Computed values

crystal	symmetry	case	functional	remark	result	expt.
Hf₃AlN	Cmcm	B-for-N substitution (B_N), 1 in every 6 substituted	r2SCAN+SOC	doubtful: it includes the strain energy of another functional's geometry	substitution energy 2.76 eV	-
Hf₂AlGe₄	P4̄m2	-	DFT (LDA)	-	density of states within about 0.4 eV of the Fermi level 0.273 states/eV per atom	-
BaO	P6₃/mmc	-	DFT-r2SCAN	-	formation energy -2.72 eV per atom	BaO (Fm-3m): formation enthalpy -548 kJ/mol (298.15 K)
InGa₄AlSb₆	Cm	(0 1 0) facet, t_film = 19.6 Å	r2SCAN+D4	-	electron affinity 3.83 eV	-
ordered ZrBr₁.₅Cl₁.₅	P6̄2m	neutral Zr-on-Br antisite defect (Zr_Br), supercell size: 24 atoms	r2SCAN+D3(BJ)	-	calculated widest gap near the Fermi level 0.231 eV; calculated gap between filled and empty levels 0.000 eV	-
NiAl₃	Pmmm	Ge-for-Al substitution (Ge_Al) (next to 10 Al and 2 Ni), 1 in every 24 substituted	DFT-r2SCAN	-	density of states within about 0.4 eV of the Fermi level 0.363 states/eV per atom	-
Nb₇B₆S	C2	mid pair	DFT-HSE06	-	density of states within about 0.4 eV of the Fermi level 0.315 states/eV per atom	-
Pt₅ZnAl₂	Cmmm	-	DFT-PBEsol	-	density of states within about 0.4 eV of the Fermi level 0.204 states/eV per atom	-
La4PdAg3	P4/mmm	Au substituting for Ag (14-fold site), 1 in 12	SG4	-	density of states within about 0.4 eV of the Fermi level 1.018 states/eV per atom	-
MoPt₂Ge₃	Pmc2₁	-	DFT-PBEsol	-	formation energy -0.43 eV per atom	-
CaAg₂S₂	P3̄m1	-	DFT-PBEsol	-	formation energy -0.91 eV per atom	-
Ca₂Mg₃Ag	P6₃/mmc	(101̄0) facet, t_film = 15.8 Å	DFT-r2SCAN	-	surface energy 0.71 J/m²	-